Calculated properties

r2SCAN predicts that O_i near the SiO2/Si0.75Ge0.25(001) interface, Si0.75Ge0.25 coherently strained to Si (d = 1.9 Å into a-SiO2 (interface 1), coordination 1 Ge + 2 Si for charge +1 and 2 Si for charge -2) (remark: one site in one model; one charge is only metastable; the same calculation in HSE06 missed its lab check) has a 0/-1 trap level above the Si0.75Ge0.25 valence band edge of 1.75 eV. HSE06 predicts that S on Si's site near the interface of pseudomorphic Si0.75Ge0.25 on Si(001) (2.1 Å into the Si from interface 1, at a site bonded to 4 Si) (remark: one site in one model; this method missed its lab check) has a +2/+1 trap level above the Si0.75Ge0.25 valence band edge of 0.21 eV, a CTL (+2/+1) depth below the Si0.75Ge0.25 CBM of 0.70 eV, a trap energy ET − EV for the +2/+1 transition, referenced to the Si valence band of 0.48 eV, an Ec − E(+2/+1), Si of 0.65 eV, a +1/0 trap level above the Si0.75Ge0.25 valence band edge of 0.69 eV and a CTL (+1/0) depth below the Si0.75Ge0.25 CBM of 0.22 eV. r2SCAN gives a near-interface Ge vacancy, HfO2/SiO2 on (001) Si0.75Ge0.25 strained to the Si lattice (depth 7.3 Å into Si0.75Ge0.25 from interface 4 (bottom Si0.75Ge0.25(001)/SiO2 interface), bonded to 1 Ge and 3 Si) (remark: one site in one model; one charge is only metastable; a nearby site is lower; a lower state of another sort isn't counted; not converged with the cell's size; the same calculation in HSE06 missed its lab check) a +2/+1 trap level above the Si0.75Ge0.25 valence band edge of -0.44 eV.